Calculated properties

compound & space group & system & theory & remark & result \\
\hline
GaAs & F-43m & in hydrostatic tension & r²SCAN & - & hydrostatic tensile stress (at 0.8% mean linear strain) 1.63 GPa; hydrostatic tensile stress (at 2% mean linear strain) 3.74 GPa; hydrostatic tensile stress (at 4% mean linear strain) 6.46 GPa; hydrostatic tensile stress (at 6% mean linear strain) 8.37 GPa; hydrostatic tensile stress (at 8% mean linear strain) 9.70 GPa; hydrostatic tensile stress (at 10% mean linear strain) 10.5 GPa \\
rhombohedral LN (LiNbO$_{3}$) & R3c & LiNbO3-type structure, in hydrostatic tension & r²SCAN & - & hydrostatic tensile stress (at 0.8% mean linear strain) 2.53 GPa; hydrostatic tensile stress (at 2% mean linear strain) 5.58 GPa; hydrostatic tensile stress (at 4% mean linear strain) 8.78 GPa \\
cubic silicon (Si) & Fd$\bar{3}$m & under isotropic tensile stress & PBEsol & - & hydrostatic tensile stress (at 0.8% mean linear strain) 2.12 GPa; hydrostatic tensile stress (at 2% mean linear strain) 4.89 GPa; hydrostatic tensile stress (at 4% mean linear strain) 8.53 GPa; hydrostatic tensile stress (at 6% mean linear strain) 11.1 GPa; hydrostatic tensile stress (at 8% mean linear strain) 12.9 GPa; hydrostatic tensile stress (at 10% mean linear strain) 14.1 GPa \\
W & Im-3m & in hydrostatic tension & r²SCAN & - & hydrostatic tensile stress (at 0.8% mean linear strain) 7.37 GPa; hydrostatic tensile stress (at 2% mean linear strain) 17.0 GPa; hydrostatic tensile stress (at 4% mean linear strain) 29.7 GPa; hydrostatic tensile stress (at 6% mean linear strain) 39.0 GPa; hydrostatic tensile stress (at 8% mean linear strain) 45.5 GPa; hydrostatic tensile stress (at 10% mean linear strain) 49.9 GPa \\
cubic titanium mononitride (TiN) & Fm$\bar{3}$m & under isotropic tensile stress & RPBE & past the first instability in r2SCAN & hydrostatic tensile stress (at 18% mean linear strain) 43.9 GPa; hydrostatic tensile stress (at 20% mean linear strain) 43.2 GPa \\
cubic molybdenum (Mo) & Im$\bar{3}$m & under isotropic tensile stress & r²SCAN & past the first instability in r2SCAN & hydrostatic tensile stress (at 18% mean linear strain) 44.9 GPa; hydrostatic tensile stress (at 20% mean linear strain) 43.9 GPa \\
cubic ruthenium aluminide (RuAl) & Pm$\bar{3}$m & under isotropic tensile stress & PBEsol & past the first instability in r2SCAN & hydrostatic tensile stress (at 12% mean linear strain) 34.8 GPa; hydrostatic tensile stress (at 14% mean linear strain) 35.6 GPa; hydrostatic tensile stress (at 16% mean linear strain) 35.7 GPa; hydrostatic tensile stress (at 18% mean linear strain) 35.2 GPa; hydrostatic tensile stress (at 20% mean linear strain) 34.3 GPa \\
WSi2 & I4/mmm & C11b structure, in hydrostatic tension & RPBE & past the first instability in r2SCAN & hydrostatic tensile stress (at 10% mean linear strain) 31.1 GPa; hydrostatic tensile stress (at 12% mean linear strain) 32.0 GPa; hydrostatic tensile stress (at 13% mean linear strain) 32.0 GPa; hydrostatic tensile stress (at 14% mean linear strain) 12.2 GPa \\
cubic rhodium metal (Rh) & Fm$\bar{3}$m & under isotropic tensile stress & r²SCAN & run without spin, though a magnetic state lies lower at the highest stress & hydrostatic tensile stress (at 0.8% mean linear strain) 6.29 GPa; hydrostatic tensile stress (at 2% mean linear strain) 14.3 GPa; hydrostatic tensile stress (at 4% mean linear strain) 24.3 GPa; hydrostatic tensile stress (at 6% mean linear strain) 31.0 GPa; hydrostatic tensile stress (at 8% mean linear strain) 35.3 GPa \\